{"formula": "MgLa2Zn3Al4", "sg": "C222", "case": "Sn substituting for Al (site 1 of 3), 1 in 12", "xc": "DFT (PBEsol)", "ΔE_sub [eV]": -0.03}
{"formula": "Ag2TlAlS4", "sg": "I-4", "case": "Si substituting for Al, 1 in 4", "xc": "DFT (PBEsol)", "ΔE_sub [eV]": 1.44}
{"formula": "cubic AlCl₆Cs₂Li", "sg": "Fm3̄m", "case": "substitutional Si on the Al site (Si_Al), 1 in every 4 substituted", "xc": "DFT (PBEsol)", "ΔE_sub [eV]": 3.23}
{"formula": "BiInSb2Te6", "sg": "Cm", "case": "I substituting for Te (site 3 of 6), 1 in 18", "xc": "SevenNet-l3i5+D3(BJ) (machine-learned potential)", "ΔE_sub [eV]": -0.55}